Computed values

When P63/mmc Mg(0001) on Pa-3 SrN2O6(111) is calculated with r2SCAN+rVV10 (remark: this method failed a lab check: work of separation), the work per unit area to separate the interface into two free surfaces is 4.99 J m-2.
We ran r2SCAN+rVV10 on the interface between In (101) and rock salt-structured KCl (110) and found that its interfacial spacing d is 3.26 angstrom.